Calculated properties

optB86b-vdW predicts that a (100)-oriented surface of AgRhMg<sub>6</sub> (No. 139) (11.4 Å thick layer) has a work function of 4.04 eV.